MnTe (space group P63/mmc)
functional: HSE06
calculated least direct gap: 2.35 eV
experimental value: MnTe (NiAs type, P63/mmc): smallest direct gap 1.3 eV (approximate)

calcium pyrovanadate (Ca2V2O7) (space group C2/m, no. 12)
functional: r2SCAN
energy of formation: -3.02 eV per atom
experimental value: Ca2V2O7 (P-1): formation enthalpy -3088.6 kJ/mol (298 K)

CsCd2 (space group P4/nmm, no. 129)
functional: r2SCAN
energy of formation: -0.08 eV per atom

Hg4Te3Se (space group P-43m), temperature: 300, doping: 20
functional: a relaxation time of 10 fs in r2SCAN with spin-orbit coupling
peak power factor with holes at 300 K for 10 fs: 4.1 μW/(cm K²)